Simulation summary

We ran PBEsol on Ga9 Ta2 Zr1(100) (C2/m) (6.9 Å film) and found that its E_surf is 1.52 J m⁻². We ran PBEsol on an O atom occupying a Cl lattice site (OCl) in Cl6 Cs2 In1 Li1 (Fm-3m) (8.33% O) and found that its total spin moment ms of the cell is 1 Bohr magnetons and its largest on-site spin moment is 0.729 Bohr magnetons. We ran HSE06 on the (010) surface of KNO3 phase IV (Pnma) (10.6 Å film) and found that its theoretical energy band gap is 4.48 eV. When a neutral Te-on-Se antisite (site 1 of 5) in W2Mo2Se5Te3 (Cm) (24-atom cell, from the pure elements) is calculated with SCAN (remark: doubtful: it includes the strain energy of another functional's geometry), the E_f is 0.77 eV.